According to BLYP, a CuPdScSn(110) slab (F4̄3m, no. 216) (9.1 Å film) has an E_vac − EF of 3.47 eV.

At the GAM level, CaIn₂S₃Te (C2, no. 5) (remark: doubtful: it includes the strain energy of another functional's geometry) shows a mixing energy relative to CaIn₂Te₄ and CaIn₂S₄ in the I422 structure of 9.403 meV per atom.

According to TM, a Se substitutional on Te (SeTe) (site 1 of 3) in a sheet of Ta₂Te₃ (1 in 18) has an E_vac − EF of 4.27 eV.

At the PET-OMAD-S (machine-learned potential) level, SrAgCu (P-6m2) shows a bulk elastic modulus of 46 GPa.

According to HISS, L12 TiIr3 (Pm-3m) has a DOS near EF (about ±0.2 eV) of 0.426 states/eV per atom and a mean Fermi velocity ⟨vF⟩ of 5.982 10⁵ m/s.

According to DFT-HSE06, AsCuK₂PRb₃ (R3m, no. 160) has a θD^el of 171.1 K.

According to optPBE-vdW, HgSTe₄Zn₄ (F222, no. 22) has a strong optical absorption onset E_onset at 10 μm⁻¹ of 1.513 eV, a 589 nm reflectivity of 33.38 %, a n(589 nm) of 3.527, an Im(ñ) at 589 nm of 0.827, a n(193 nm) of 1.386 and an Im(ñ) at 193 nm of 2.239.

At the PET-OMat-S+D3(BJ) (machine-learned potential) level, Bi₅S₄SbTe₅ (P3m1, no. 156) shows a bulk elastic modulus of 39 GPa.

According to PBEsol+U, a vanadium substitutional on Cr (site 1 of 2) in Cr₃Mn₃O₈ (C2/m, no. 12) (1 in 6) (remark: not the ground state) has a total magnetization of the cell of 45 μB and a maximum local spin moment of 4.624 μB.

At the DFT-HSE06 level, a Cd substitutional on Pd (CdPd) (10-fold site) in Pd₃S (Cmcm, no. 63) (1 in 24) shows a DOS near EF (about ±0.4 eV) of 0.324 states/eV per atom.

According to GAM, a neutral vanadium-on-Ge antisite defect in GeMn₄SiV₂ (P4/mmm, no. 123) (32-atom cell) (remark: doubtful) has a DOS near EF (about ±0.4 eV) of 0.563 states/eV per atom, a spin polarisation near the Fermi level of -64.46 %, a total magnetization of the cell of 7.098 μB and a maximum local spin moment of 1.153 μB.

At the r2SCAN+rVV10 level, Al₂CoCu (Cmme, no. 67) shows a DOS near EF (about ±0.4 eV) of 0.146 states/eV per atom.